formula	symmetry	system	functional	remark	result
Pb7SnS8	P4/mmm	neutral sulfur on the lead site (S_Pb) (site 4 of 4), supercell size: 32 atoms	r2SCAN+rVV10	doubtful: the moment doesn't fit the electron count, so bands are partly filled on this k-mesh	calculated energy gap between occupied and unoccupied states 0.000 eV
Ag2Te3Mo3O16	C2	neutral oxygen vacancy defect (Vac_O) (site 3 of 8), supercell size: 24 atoms	GW (G0W0 from r2SCAN)	-	calculated energy gap between occupied and unoccupied states 1.930 eV
SrAu4Sn	F-43m	Ni substituting for Au, 1 in 16	HSE06 hybrid DFT	doubtful: a hybrid seldom loses a moment, so this one has probably kept a false state from its start	calculated energy gap between occupied and unoccupied states 0.000 eV; cell spin magnetic moment 0.000 μB; largest local magnetic moment (spin contribution) 0.001 μB
Ba3Sc2Sb4	C2/m	neutral antimony vacancy defect (Vac_Sb) (3-fold site), supercell size: 36 atoms	MS0	-	calculated energy gap between occupied and unoccupied states 0.156 eV
FeGaAl	I4mm	neutral iron vacancy defect (Vac_Fe), supercell size: 27 atoms	DFT (PBEsol)	-	calculated energy gap between occupied and unoccupied states 0.038 eV
PbCdSn2Se4	P2/m	-	BEEF-vdW	-	calculated energy gap between occupied and unoccupied states 0.000 eV
Ga7P2Sb5	Cm	Zn substituting for Ga (site 1 of 7), 1 in 21	DFT (PBEsol)	-	calculated energy gap between occupied and unoccupied states 0.000 eV
YMoN3	Cmcm	S substituting for N (3-fold site), 16.7% S	r2SCAN+rVV10	-	calculated energy gap between occupied and unoccupied states 0.000 eV
Hg4SSe2Te	P1	neutral Se vacancy (site 1 of 2), 32-atom cell	DFT (PBEsol)	-	calculated energy gap between occupied and unoccupied states 0.000 eV
ordered PdTeSe0.5S0.5	P21	neutral palladium vacancy defect (Vac_Pd) (site 1 of 2), supercell size: 24 atoms	rev-vdW-DF2	-	calculated energy gap between occupied and unoccupied states 0.000 eV
aluminium niobate	P2/c	substitutional magnesium impurity at the aluminum site (Mg_Al), 1 in every 8 substituted	HSEsol	-	calculated energy gap between occupied and unoccupied states 0.000 eV
Ga5AlN6	Pm	neutral gallium vacancy defect (Vac_Ga) (site 1 of 5), supercell size: 24 atoms	HSEsol	-	calculated energy gap between occupied and unoccupied states 0.821 eV; cell spin magnetic moment 3 μB; largest local magnetic moment (spin contribution) 0.665 μB
stannite Cu2CdSnS4	I-42m	Ag substituting for Cu, 1 in 8	evGW@r2SCAN	-	calculated energy gap between occupied and unoccupied states 0.269 eV
rock-salt indium(III) nitride	Fm-3m	substitutional fluorine impurity at the nitrogen site (F_N), 6.25% F-doped	HSE06 hybrid DFT	-	calculated energy gap between occupied and unoccupied states 0.000 eV
CsSnSb	P63mc	substitutional tellurium impurity at the antimony site (Te_Sb), 1 in every 8 substituted	PBE0	doubtful	calculated energy gap between occupied and unoccupied states 0.000 eV; cell spin magnetic moment 0.001 μB; largest local magnetic moment (spin contribution) 0.001 μB
Na2AuCoO4	Amm2	substitutional nitrogen impurity at the oxygen site (N_O) (5-fold site), 1 in every 16 substituted	r2SCAN meta-GGA	not the ground state	calculated energy gap between occupied and unoccupied states 0.503 eV
Ga5As3Sb2	Cm	-	vdW-DF2	-	calculated energy gap between occupied and unoccupied states 0.000 eV
HfAuAl	F-43m	neutral hafnium on the aluminum site (Hf_Al), supercell size: 48 atoms	DD-RSH-CAM	doubtful	calculated energy gap between occupied and unoccupied states 0.188 eV
ZrSn3S7Se	P1	-	DFT-LDA	-	calculated energy gap between occupied and unoccupied states 0.000 eV
LaPd3S4	Pm-3n	-	DFT (PBEsol)	-	calculated energy gap between occupied and unoccupied states 0.000 eV
CsHg2InSe4	I222	substitutional arsenic impurity at the selenium site (As_Se), 1 in every 16 substituted	DFT-LDA	-	calculated energy gap between occupied and unoccupied states 0.478 eV
La3Y6In9BiTe17	P1	-	DFT-LDA	-	calculated energy gap between occupied and unoccupied states 0.000 eV
InGa6As7	Cm	substitutional bismuth impurity at the arsenic site (Bi_As) (site 5 of 7), 1 in every 21 substituted	r2SCAN+SOC	-	calculated energy gap between occupied and unoccupied states 0.183 eV
ordered AlP0.125As0.375Sb0.5	R3m	substitutional tin impurity at the antimony site (Sn_Sb) (site 1 of 4), 25% Sn-doped	HSE06 hybrid DFT	-	calculated energy gap between occupied and unoccupied states 0.000 eV